Simulation summary

w-GaN with 4.17% As on the anion sublattice, stress-free, Ga48N46As2 cell by DFT (LDA) (remark: not checked against measurements) -> static permittivity perpendicular to c (at fixed strain) 10.24, static permittivity along c (at fixed strain) 11.67
Rh(111) (clean), band of the Mo-F stretch of F bonded to Mo and Rh (the higher in wavenumber of 2 such; one mode per cell) at the reacting site after the step MoF6 → MoF5* + F*, 1.0 nm² cell by r2SCAN+rVV10 (remark: such values missed their lab check in r2SCAN+rVV10; the product may have lower forms) -> harmonic wavenumber 541 cm-1
amorphous SiO$_2$ with a surface OH density of 4.1 nm⁻², band of the umbrella of CH3 bonded to C (mixed with the wag of CH2 bonded to C and N; 2 modes per cell) at the reacting site before the step (O)2Hf(NEtMe)2* + H2O → (O)2Hf(NEtMe)(OH)* + HNEtMe (earlier: Hf(NEtMe)4 binds at O-H and loses NEtMe as HNEtMe, then the grafted group loses NEtMe as HNEtMe to another O-H), 1.5 nm² cell by r2SCAN+rVV10 (remark: one small patch, and a learned potential made the glass) -> share of the named motion in the band 67 %
4H-SiC, C monovacancy complexed with a vanadium substitutional on Si, in its lowest form at each charge by DFT (r2SCAN) (remark: not checked against measurements) -> relaxation volume (charge -1, Fermi level at the valence band top) -1.1 Å³, relaxation volume (charge -1, Fermi level at the conduction band bottom) -1.4 Å³, slope of the formation energy with tensile biaxial strain in the (001) plane (charge -1, Fermi level at the valence band top) -123 meV/%, slope of the formation energy with tensile strain under uniaxial stress along [100] (charge -1, Fermi level at the valence band top) -49 meV/%
SiO$_2$ film on the Si(001) substrate, Si atom (bonded to 3 Si at 2.28 to 2.33 Å; 2.7 Å from the defect's centre; 2.2 Å into the Si from the interface) at C on Si's site with added H (charge -1; 3.8 Å into the Si from the interface) in a stack by r2SCAN ΔSCF on HSE06 geometries (remark: atoms' shifts narrowly missed their lab check; one small model of the interface; the frozen core made Si's shifts 12% too large in test molecules) -> core-level Si 2p binding-energy shift (relative to the same atom without the defect) -1.64 eV
Mg segregated to a substitutional site at the Σ5 (310)[001] STGB in fcc Cu, one Mg atom per 0.20 nm² of boundary, pulled along its normal at 0 K with the lateral lattice held, 40-site bicrystal 3.6 Å across at its narrowest with boundaries 12 Å apart, strain counted from the clean bicrystal's length by DFT (r2SCAN) -> distance between the Cu-Cu neighbours that the load stretches most (at the highest stress) 3.49 Å, radius of the largest void, to the nearest nucleus (at the highest stress) 2.1 Å, largest lateral slip between neighbouring atoms (at the highest stress) 0.4 Å
amorphous GeS$_2$ network, reaction Ge-S + H2S → Ge-SH + H-S of one molecule with one Ge-S bond, at one 2.22 Å bond picked as typical, with the attacked Ge bonded to 4 S, and the leaving S to 2 Ge at an angle of 106° to the bond, at the transition state by r2SCAN+rVV10 (remark: a learned potential made the glass) -> imaginary wavenumber with the rest of the glass held still 638 cm-1, distance from the attacked Ge to the leaving S 2.69 Å, distance from the attacked Ge to the molecule's S 2.41 Å, distance from the molecule's S to the transferred H 1.56 Å, distance from the leaving S to the transferred H 1.71 Å
SiH$_2$I$_2$ adsorbed on hydroxylated wurtzite ZnO(0001) with 5.6 bridging OH per nm², coverage 0.92 per nm², reacted: split into SiH2 (on O) and 2 × I (on Zn), 2 I-Si bonds opened by r2SCAN+rVV10 (remark: not checked against measurements; the slab has an unscreened polarization field; other products may be lower) -> reactive adsorption energy from the gas (negative if exothermic) -5.50 eV
aqueous equilibrium [Cu(C3H4N2)2]⁺ + C3H4N2 ⇌ [Cu(C3H4N2)3]⁺, ligand, in any protonation state: imidazole by PBE0-D3(BJ)/SMD//B3LYP-D4 with no outer waters (remark: the same calculation in ωB97M-V/SMD missed its lab check; the method's mean absolute error on like measurements is 10.0 log units) -> log10 of the binding constant at 25 °C -1.6
Os monomer at a B step, the kind with triangular microfacets, on Os(0001) by transition-state theory on RPBE with r2SCAN+rVV10's prefactor (remark: the same calculation in r2SCAN+rVV10 missed its lab check on barriers) -> rate per path of hopping along the step's foot (25 °C) 0.00013 s⁻¹, rate per path of hopping along the step's foot (100 °C) 0.20 s⁻¹, rate per path of hopping along the step's foot (250 °C) 850 s⁻¹, rate per path of hopping along the step's foot (400 °C) 87000 s⁻¹
Ir(111)-(2×2) with 0.25 ML of O in fcc sites, Cl atom (bonded to W; Cl-W 2.30 Å) of intact adsorbed WOCl4, coverage 0.98 per nm² by r2SCAN+rVV10 (remark: partly dissociated, with a bond stretched by over 18%; at best metastable, as a reacted form is lower; a bond of the surface opens) -> height above the adsorbate-free surface's top heavy atom 3.9 Å
N on O's site in amorphous In-Ga-Zn oxide (In:Ga:Zn = 4:1:1), mean over sites by HSE06 (relaxed in HSE06) (remark: a learned potential made the glass; not checked against measurements, and a related check on crystals missed; the RPA puts such levels lower in energy) -> transition level below conduction band (+1/-1) 0.52 eV
bond scission in Ni(CO)$_4$* giving Ni(CO)$_3$* and CO* on the Si-terminated (111) facet of NiSi$_2$ bearing 15.6 Si adatoms per nm², 1.15 nm² cell by optB88-vdW//rev-vdW-DF2 (remark: the same calculation in rev-vdW-DF2 missed its lab check on clean surfaces' barriers) -> activation barrier from the adsorbed reactant 0.66 eV, reverse activation barrier from the separately adsorbed products 0.58 eV, energy of the transition state relative to the gas-phase reactant 0.23 eV
ZrHfO$_4$ (Pc), Ta substitutional on Hf complexed with an Al substitutional on Hf, polar orthorhombic phase, Hf and Zr in alternate (001) planes, charge +1, spin 1/2, about C1 symmetry, nucleus: O with 2 Hf at 2.02 to 2.22 Å and 1 Zr at 2.15 Å, 2.68 Å from the atom with the most spin by hybrid DFT (HSE06) -> principal ¹⁷O hyperfine value (smallest in size) -1.78 MHz, principal ¹⁷O hyperfine value (middle in size) -1.99 MHz, principal ¹⁷O hyperfine value (largest in size) -30.1 MHz, core-polarization part of the isotropic ¹⁷O hyperfine coupling 7.84 MHz
reaction NH$_3$* + O* → NH$_2$* + OH* on the Si/Ti-terminated Ti$_5$Si$_3$(0001) surface by harmonic transition-state theory on r2SCAN+rVV10//rev-vdW-DF2 (remark: the same calculation in rev-vdW-DF2 missed its lab check on barriers; run without spin, with rev-vdW-DF2's change with spin added; the program warned about an electronic state) -> log10 of the backward rate constant in s⁻¹ (300 °C, per site at unit coverages) 2.6
H–Si(100)(2×1) with one Si–H bond per dimer atom, band of the bend of SiH bonded to three Si (8 modes per cell) at the reacting site after the step Si-H* + MoCl5 → Si-MoCl4* + HCl, 1.2 nm² cell by r2SCAN+rVV10 (remark: not checked against measurements; the product may have lower forms) -> infrared intensity (per cell, field normal to the surface) 1.3 km/mol